| formula | system | method | remark | result |
|---|---|---|---|---|
| Si(111) surface, reconstructed (2×2) with adatoms and rest atoms and initially bare, after adsorbing 5.9 HBr per square nanometre | removal of one surface atom as SiBr4(g), 1.53 nm² supercell | HSE06//r²SCAN+rVV10 | not checked against measurements; a rebuilt layer, which a real surface needn't reach; an upper bound | removal energy (at the easiest site found, with any ligands taken from the surface) 2.15 eV |
| N-terminated ε-TaN(101̄1) with one Ta atom 0.6 Å below the surface replaced by Ti | - | r²SCAN+rVV10 on rescaled rev-vdW-DF2 geometries | the same calculation in rev-vdW-DF2 missed its lab check on pure metals | substitution energy (Ti taken from solid Ti, Ta returned to solid Ta) -1.32 eV; segregation energy (from the like site 3.7 Å deep, negative if this site is favored) -0.24 eV |
| hexagonal La₂O₃ | substitutional Ge impurity at the La site, spin-polarized, total moment 1 μB at charge state 0 and 0 μB at charge state -1, not the lowest-energy structure but a metastable one at charge state -1 | r2SCAN | one charge is never the lowest (negative U); such values missed their lab check | relaxation energy (charge 0, from the geometry of charge -1) 1.56 eV; Huang Rhys factor (charge 0, from the geometry of charge -1) 41; effective phonon energy (charge 0, along the 0/-1 configuration coordinate) 35 meV; relaxation energy (charge -1, from the geometry of charge 0) 1.58 eV; Huang Rhys factor (charge -1, from the geometry of charge 0) 61; effective phonon energy (charge -1, along the 0/-1 configuration coordinate) 23 meV |
| am-HfO₂ with a surface OH concentration of 6.7 per nm² | C atom (in C6H16HfN2; bonded to 3 H and N; one of 2 alike) of the adsorbed product of the step O-H* + O-Hf(NEtMe)3* → (O)2Hf(NEtMe)2* + HNEtMe (earlier: Hf(NEtMe)4 binds at O-H and loses NEtMe as HNEtMe), adsorbate coverage of 0.84 per nm² | HSE06 ΔSCF on r²SCAN+rVV10 geometries | not checked against measurements; one small patch, and a learned potential made the glass; the product may have lower forms | core-level C 1s binding-energy shift (relative to C bonded to 3 H and N in gaseous Hf(NEtMe)4, a mean over 4 such atoms) -0.93 eV |